Compound; Symmetry; Method; Result
La2MgCu3; P-3m1; r2SCAN; density of electronic states at εF 0.68 per eV per atom
Cs₃ReCl₂F₆; C2/m; r2SCAN; net magnetic moment μ 0.17 μ_B/atom
Sr₂IrP; P2₁/m; r²SCAN+rVV10; "⟨q_Bader⟩(Sr) 1.32 e; ⟨q_Bader⟩(Ir) -1.50 e; ⟨q_Bader⟩(P) -1.13 e"
Ca₂Ni₁₆Ga; R3m; r2SCAN; "mean atoms-in-molecules (AIM) basin volume for Ca 12.1 Å3; mean atoms-in-molecules (AIM) basin volume for Ni 12.5 Å3; mean atoms-in-molecules (AIM) basin volume for Ga 12.0 Å3"